Calculated properties

| Formula | Symmetry | Method | Product of λ and the phonons' mean square energy in r2SCAN, with any correction for spin-orbit coupling [meV²] | Logarithmic mean energy of the phonons that couple in r2SCAN, with any correction for spin-orbit coupling [meV] |
|---|---|---|---|---|
| rhombohedral Ni₄Sb₃Te₅ | R3, rhombohedral | Eliashberg theory (on r²SCAN's linear response, with PBEsol's spin-orbit correction) | 86 | 13.2 |
| orthorhombic Y₆IrHg₅ | Immm, orthorhombic | Eliashberg theory (on r²SCAN's linear response, with PBEsol's spin-orbit correction) | 54 | 6.8 |